DFT results

r2SCAN+rVV10 gives the etch step (*O)SiF3 + CF2(g) → SiF3-CF2-*O (CF2 inserting into the Si-O back bond; once the site has reacted with 2 HF) on amorphous SiO2 with 4.1 OH per nm² (at a site where one Si atom starts bonded to F at 1.56, F at 1.57, F at 1.57, O at 1.60 Å, 1.45 nm² cell) (remark: one patch of a glass that a learned potential made; one site of one small amorphous model; the surface is metastable, as it has a lower form) an equilibrium length of the newly formed Si-C bond in the optimized product structure of 1.91 angstrom and an equilibrium length of the newly formed O-C bond in the optimized product structure of 1.34 angstrom.
r2SCAN+rVV10 predicts that the reaction SiHCl3(g) → SiHCl2* + Cl* (dissociative adsorption; SiHCl2 goes to the C atom and Cl to the Si atom) at an atom of a step's edge and a top atom bonded to it (bare C and bare Si) on H-precovered 4H-SiC(0001) surface with bilayer steps, bare only where the reaction needs open sites (A = 2.62 nm² per surface cell) has a Si-C internuclear distance across the new bond in the optimized product structure of 1.91 angstrom and a Cl-Si internuclear distance across the new bond in the optimized product structure of 2.08 angstrom.
r2SCAN+rVV10 predicts that the etch step (*Si)(*SiH)2SiH + CF2(g) → (*SiH)2SiH-CF2-*Si (CF2 inserting into the Si-Si back bond) on Si(110), with one H on each top Si atom (1.25 nm² cell) has a length of the new Si-C bond in the product (shorter of two) of 1.90 Å and a length of the new Si-C bond in the product (longer of two) of 1.99 Å.